Within HSE12s, the neutral V_Pa defect in protactinium diphosphide (PaP2) in #129 (supercell size: 24 atoms) is found to have a DOS within ~0.4 eV of E_F of 0.319 states/eV per atom.
the lanthanum nickel germanide LaNiGe in #194 was studied in DFT (r2SCAN), where its DOS within ~0.4 eV of E_F equals 0.871 states/eV per atom.
Within HISS, the Sb_Si defect in Rh5Sc2B2Si in #127 (site fraction 1/4) is found to have a DOS within ~0.4 eV of E_F of 0.162 states/eV per atom.
The In_Mg defect in Ca-Mg-Cu compound CaMgCu in #14 (site fraction 1/8) was studied in DFT (r2SCAN), where its DOS within ~0.4 eV of E_F equals 0.523 states/eV per atom.
The Pt_Au defect in Sr-Rh-Au compound Sr8RhAu2 in #12 (site fraction 1/6) was studied in DFT (r2SCAN), where its DOS within ~0.4 eV of E_F equals 0.637 states/eV per atom.
Within hybrid DFT (HSE06), Mo10Zr10BC14 in #1 is found to have a DOS within ~0.4 eV of E_F of 0.374 states/eV per atom.
ordered Ca4As2.5P0.5 in #82 was studied in DFT (LDA), where its DOS within ~0.4 eV of E_F equals 0.666 states/eV per atom.
Within GAM, the Co-Pt-Al compound Co5PtAl8 in #10 is found to have a DOS within ~0.4 eV of E_F of 0.619 states/eV per atom.
As substituting for Ru in RuO2 in P42/mnm (1 in 8) was studied in DFT-PBEsol, where its DOS within ~0.4 eV of E_F equals 0.609 states/eV per atom.
Within DFT (LDA), Pt3Ag2 in P-3m1 is found to have a DOS within ~0.4 eV of E_F of 0.865 states/eV per atom.
The neutral Ir_Zr defect in Zr-Mo-Ir compound Zr4MoIr3 in #139 (supercell size: 32 atoms) was studied in hybrid DFT (HSE06), where its DOS within ~0.4 eV of E_F equals 0.397 states/eV per atom.
The Hf_Ba defect in barium lanthanum titanium oxide BaLaTi2O5 in #123 (site fraction 1/4) was studied in vdW-DF-cx, where its DOS within ~0.4 eV of E_F equals 0.503 states/eV per atom.
the strontium copper phosphide SrCuP in #187 was studied in vdW-DF2, where its DOS within ~0.4 eV of E_F equals 0.199 states/eV per atom.
A neutral Np vacancy in Np3Se4 in I-43d (28-atom cell) was studied in BEEF-vdW, where its DOS within ~0.4 eV of E_F equals 1.698 states/eV per atom, its near-E_F spin polarization equals 99.79 %, its total spin moment per cell equals 45 μ_B and its maximum local spin moment equals 4.000 μ_B.
Within r2SCAN+D4+SOC, ordered In3Se1.5S2.5 in #160 is found to have a DOS within ~0.4 eV of E_F of 0.323 states/eV per atom.
The Pb_Mn defect in L21 AlCo2Mn (12.5% Pb doping) was studied in DFT (r2SCAN), where its DOS within ~0.4 eV of E_F equals 0.673 states/eV per atom, its near-E_F spin polarization equals 8.29 %, its total spin moment per cell equals 33.25 μ_B and its maximum local spin moment equals 3.117 μ_B.
Hf substituting for Ti in TiRhCu4 in F-43m (1 in 4) was studied in r2SCAN+SOC, where its DOS within ~0.4 eV of E_F equals 0.611 states/eV per atom.
the barium cobalt phosphide BaCo2P4 in #139 was studied in DFT (r2SCAN), where its DOS within ~0.4 eV of E_F equals 0.591 states/eV per atom.
Cl substituting for S (site 5 of 7) in TaW3S7Se in Pm (1 in 28) was studied in TASK, where its DOS within ~0.4 eV of E_F equals 0.173 states/eV per atom.
Within hybrid DFT (HSE06), the scandium telluride Sc2Te in #139 is found to have a DOS within ~0.4 eV of E_F of 0.703 states/eV per atom.
Within DFT-PBEsol, the Al_Ge defect in A15 Mo3Ge (25% Al doping) is found to have a DOS within ~0.4 eV of E_F of 0.493 states/eV per atom.
Within SOGGA, Ta substituting for Zr in Zr4NiCu in I422 (1 in 16) is found to have a DOS within ~0.4 eV of E_F of 1.185 states/eV per atom.
Within r2SCAN+D3(BJ)-ATM, the S_O defect (site 4 of 8) in calcium lanthanum titanium oxide Ca3LaTi4O12 in #6 (site fraction 1/24) is found to have a DOS within ~0.4 eV of E_F of 0.230 states/eV per atom.
The Ge_Al defect (next to 6 Al and 6 Ta) in titanium tantalum aluminum carbide TiTa5Al2C4 in #156 (site fraction 1/8) was studied in DFT-PBEsol, where its DOS within ~0.4 eV of E_F equals 0.291 states/eV per atom.